Simulation summary

NiCu2Be2Ga (space group I4/mmm) by r2SCAN meta-GGA -> formation energy from the elements -0.19 eV atom⁻¹
ScNiAl (space group Cmcm) by r2SCAN meta-GGA -> formation energy from the elements -0.62 eV atom⁻¹
Hf3Co2Si3 (space group Cmcm) by r2SCAN meta-GGA -> formation energy from the elements -0.82 eV atom⁻¹
Pm2SeO6 (space group P2_1/c) by r2SCAN meta-GGA -> formation energy from the elements -2.50 eV atom⁻¹